RPBE run on a single Bi adatom on Ni(111) finished: distance to the closest Ni atom at the transition state for the easiest surface hop = 2.52 Å, zTS − z_top(clean) for the lowest-barrier hop = 2.10 Å, atoms-in-molecules (AIM) charge at the saddle point of the minimum-barrier hop = 0.29 e, magnitude of the adatom's Hirshfeld magnetic moment (spin only) at the easiest hop's transition state = 0.01 μ_B
r²SCAN+rVV10 run on Ir/NiAl(110) (single adatom, bare surface) finished: distance to the closest Ni atom at the energetically most favorable site = 2.34 Å, perpendicular height over the clean surface's highest atom, in the most favorable site = 1.42 Å, Bader charge at the lowest-energy site = -1.39 e, absolute value of the Hirshfeld-projected spin moment on the adatom, most stable site = 0.70 μ_B